Calculated properties

monoclinic AlNbO₄ was studied in G0W0@r²SCAN (remark: or more), where its electron effective mass m* from one-shot GW along the axis of largest mass equals 50 m_e.